## CuLaBaS3 in Pnma
r2SCAN+rVV10 results
average Bader charge of Ba: 1.48 e
average Bader charge of La: 1.88 e
average Bader charge of Cu: 0.41 e
average Bader charge of S: -1.25 e

## Sr2IrP in Amm2
r2SCAN+rVV10 results
average Bader charge of Sr: 1.31 e
average Bader charge of Ir: -1.47 e
average Bader charge of P: -1.16 e

## Ti3Cu2Au in P4mm
r²SCAN results
average Bader charge of Ti: 1.01 e
average Bader charge of Cu: -0.86 e
average Bader charge of Au: -1.12 e

## Nb2Rb5S4Cl9 in Immm
r2SCAN+rVV10 results
average Bader charge of Rb: 0.86 e
average Bader charge of Nb: 1.90 e
average Bader charge of S: -0.40 e
average Bader charge of Cl: -0.73 e

## ordered AuI0.75Cl0.25 in Cmm2
r2SCAN+rVV10 results
average Bader charge of Au: 0.11 e
average Bader charge of I: -0.02 e
average Bader charge of Cl: -0.38 e

## PdPt4Zn in P-1
r²SCAN results
average Bader charge of Pd: 0.12 e
average Bader charge of Pt: -0.21 e
average Bader charge of Zn: 0.74 e

## Eu2Os3B5 in C2
r²SCAN results
average Bader charge of Eu: 1.38 e
average Bader charge of Os: -0.44 e
average Bader charge of B: -0.29 e

## Cu2Au8Ge in Immm
r²SCAN results
average Bader charge of Cu: 0.40 e
average Bader charge of Au: -0.17 e
average Bader charge of Ge: 0.53 e